Computed values

Q: What does PBEsol ΔSCF on r²SCAN+rVV10 geometries give for an N atom (in C12H31N4W; bonded to C and W; one of 2 alike) of reacted W(NtBu)2(NMe2)2 (turned into C12H31N4W (with H from the slab, on O)) on amorphous Al2O3 with 7.2 OH groups/nm² (at a coverage of 0.45/nm²) (remark: not checked against measurements; one small patch, and a learned potential made the glass; the surface is metastable, as it has a lower form; other products may be lower)?
A: The core-level N 1s binding-energy shift (relative to N bonded to C and W in gaseous W(NtBu)2(NMe2)2) is 0.48 eV.

Task: estimate the RPBE ΔSCF on r²SCAN+rVV10 geometries result for an N atom (bonded to H, C and N; donating an H bond to O) of intact adsorbed 1,2,4-triazole on Ru(0001) surface with a 1/4 ML p(2×2) oxygen adlayer in hcp hollow sites (at a coverage of 0.99/nm²) (remark: not checked against measurements).
Answer: core-level N 1s binding-energy shift (relative to N bonded to H, C and N in gaseous triazole, after adding the adsorbate-free surface's work function) -1.74 eV